First-principles data

USb2 (P4/nmm, No. 129) by r2SCAN meta-GGA (remark: not the ground state) => net moment 0.7 μB/atom